Relaxed structures from a DFT study of the gas-phase protolysis MoO2F2 + CH3CH(CH3)OH → MoO2(CH3CH(CH3)O)F + HF

They can include metastable forms and fragments. Learned potentials proposed many of the starting structures.

A free molecule (3 C, 1 F, 7 H, 1 Mo and 3 O atoms, singlet), relaxed in ωB97X-D3(BJ):
15
pbc="F F F"
Mo -1.678 -0.218 -1.417
C 0.17 -0.435 1.672
H 0.924 -0.122 2.41
H -0.209 -1.427 1.959
H -0.663 0.286 1.703
C 0.785 -0.479 0.283
H 1.599 -1.222 0.257
C 1.304 0.869 -0.195
H 1.691 0.796 -1.223
H 0.504 1.627 -0.165
H 2.121 1.217 0.456
O -0.194 -0.986 -0.652
F -1.253 0.384 -3.12
O -2.204 1.063 -0.483
O -2.897 -1.353 -1.486

The reactants' complex (3 C, 2 F, 8 H, 1 Mo and 3 O atoms, singlet), relaxed in ωB97X-D3(BJ):
17
pbc="F F F"
Mo 0.362 -0.225 2.447
F 0.731 -0.199 4.258
F -1.447 0.246 2.769
O 1.453 0.872 1.815
O 0.817 -1.757 1.979
C 1.012 -0.686 -1.139
H 0.519 -1.654 -1.316
H 1.535 -0.38 -2.058
H 1.76 -0.812 -0.344
C -0.01 0.372 -0.769
H 0.502 1.319 -0.531
C -1.07 0.591 -1.835
H -1.809 1.346 -1.518
H -1.595 -0.349 -2.061
H -0.598 0.959 -2.758
O -0.672 -0.07 0.457
H -1.49 0.426 0.603
